Simulation summary

Q: What does r²SCAN molecular dynamics give for the recoil ejection of TiO3 from the surface of initially bare TiN(100), with N replaced by 2 O at 2.8 per nm² (kick along the outward normal to the group TiO3 as a whole with ligands that it shared with its neighbours, which has 3 Ti-N and 8 O-Ti bonds to the surface and whose Ti lies 1.64 Å below the highest atom, 0.71 nm² cell at 0 K, one trajectory after a recoil of 19.26 eV)?
A: The m(TiO₃) within the atomic spheres at t = 8.57 fs is 0.00 Bohr magnetons, the m(TiO₃) within the atomic spheres at t = 17.62 fs is 0.00 Bohr magnetons, the m(TiO₃) within the atomic spheres at t = 27.25 fs is 0.00 Bohr magnetons, the m(TiO₃) within the atomic spheres at t = 39.85 fs is 0.00 Bohr magnetons, the m(TiO₃) within the atomic spheres at t = 54.91 fs is 0.00 Bohr magnetons and the m(TiO₃) within the atomic spheres at t = 76.51 fs is 0.75 Bohr magnetons.